Computed values

As-doped Si3Ge (P-4m2, 2.08% of Si sites substituted, 7.5×10²⁰ cm⁻³), ordered alloy, periodic array of neutral dopants, site beside 2 Si and 2 Ge, at the undoped r2SCAN lattice, site symmetry mm2, no spin-orbit coupling; HSE06 on r2SCAN geometries (remark: this method missed its lab check; another form is close in energy, and other methods may prefer it); optical mass m_opt of the unperturbed host bands filled to the same electron concentration 0.433 mₑ; bare plasma frequency ωp of the pristine host under rigid-band n-type doping to the same carrier density 1.55 eV